Calculated properties

With TASK, we obtain for the Ge_2O≡Ge• dangling bond with added SH, near the HfO2/Ge(001) interface (d = 0.3 Å into Ge, interface 2: lower Ge(001)/HfO2) (remark: one site in one model; a metastable level in HSE06; a lower structure may be missing; the passivant also bonds to other atoms; the same calculation in HSE06 missed its lab check) a +2/+1 trap level above the germanium valence band edge of 0.60 eV.